Task: estimate the rev-vdW-DF2 result for Si3H8(ads) → SiH3SiH2(ads) + SiH3(ads) on Si-terminated WSi2(112) (tetragonal phase) precovered with 12.9×10¹⁴ O atoms/cm² (surface cell area 1.24 nm²) (remark: not checked against measurements; the surface itself rearranges; it may split as it lands; may include a further rebuilding of the surface).
Answer: reaction energy with each species adsorbed separately 0.12 eV

Task: estimate the rev-vdW-DF2 result for O2* → 2 O* on Hf/N-terminated HfN(100) (remark: this method missed its lab check; no saddle was found on the path).
Answer: barrier along the proposed path, relative to the adsorbed reactant 0.00 eV and apparent barrier along the proposed path, referenced to the gas-phase reactant -4.17 eV